Simulation summary

Formula	Space group	Case	Method	Remark	Result
Ba3SnTeS4	No. 63	Sn-on-Ba antisite defect, Wyckoff position 4c at (0, 0.05, 0.25), growth conditions giving the defect its lowest formation energy	r2SCAN+rVV10 with HSE06 band edges	further charges may be stable; From another starting structure this defect rearranged the whole cell, so a lower form exists, its energies are upper limits, and its levels may be wrong	formation energy at the VBM for charge state +2 0.15 eV; formation energy at the VBM for charge state +1 0.25 eV; formation energy at the VBM for charge state 0 0.64 eV
Ag3Sn2Ge3P6	No. 217	(211) surface, terminated by Ag over 2 Sn, from the bulk band edges	HSE06	-	E_vac − E_VBM 5.14 eV
ordered zinc blende InGaAs2	-	H_i migration, +1 charge state	RPA+ on r2SCAN's orbitals	-	activation energy for migration along [0 1 0] 0.72 eV
RbBiCr4O14	No. 14	substitutional Sn on the Bi site	HSE06	further charges may be stable	ε(+/−) − E_v 2.78 eV; E_c − ε(+/−) 0.65 eV
Ra4UN4	C2/m	-	r2SCAN+rVV10	-	monolayer thickness between outermost atomic centers 6.61 Å; interlayer spacing in the crystal 10.18 Å; shortest distance between atoms in adjacent layers 4.93 Å
TaNi2Te2S	P21/m	-	r2SCAN+rVV10	-	nearest-neighbour Ni–S distance 2.24 Å; nearest-neighbour Ta–S distance 2.34 Å; first-neighbor distance r(Ni–Ni) 2.49 Å; nearest-neighbour Ni–Te distance 2.51 Å
ilmenite TiSnO3	-	substitutional N on the O site	r2SCAN+rVV10 with HSE06 band edges	-	ε(0/−) − E_v 0.01 eV; E_c − ε(0/−) 1.88 eV
4H-SiC	P63mc	Mg on Si's site next to a vacancy of C	HSE06	-	total magnetisation (charge state +1) 1 Bohr magnetons; total magnetisation (charge state 0) 0 Bohr magnetons; total magnetisation (charge state -1) 1 Bohr magnetons; total magnetisation (charge state -2) 0 Bohr magnetons
Hf2NbC3	No. 164	(0001) surface, terminated by a half layer of Nb over C	r2SCAN	-	work function Φ 3.02 eV
Nb3B3C	No. 63	(010) surface, terminated by Nb over B	r2SCAN	-	work function Φ 4.03 eV
Mg3Ta2Al18	No. 227	(110) surface, terminated by Mg2TaAl4 over 3 Al	r2SCAN	-	work function Φ 4.16 eV
C4H14MnN8O6	P-1	(111) surface, ending in H (out of CH3N) over O, half a plane of H, half a plane of H, half a plane of H, O, N, CH2N (out of CH3N) and CH	r2SCAN+rVV10	-	half the trace of the surface stress tensor (tensile positive) 0.2 N/m